{"formula": "ZnInGaO4 (indium gallium zinc oxide)", "sg": "R3m", "case": "Na substituting for In (Na_In), ordered model, charge -2", "xc": "HSE06 (partly with r²SCAN force constants) + T-matrix", "remark": "not checked against measurements; the defect's scattering is probably a little low; a charged defect's resonance can depend on the cell's size; the change in the bonds probably reaches beyond the atoms calculated; the real, disordered material conducts heat much less well", "lowest resonant phonon-scattering frequency (sharp or broad, from the scattering phase shifts) [THz]": 3.1}